According to r²SCAN, a neutral Cu vacancy in chalcopyrite CuGaSe2 (I-42d) (Cu-rich) has a defect formation enthalpy ΔH<sub>f</sub> of 0.20 eV.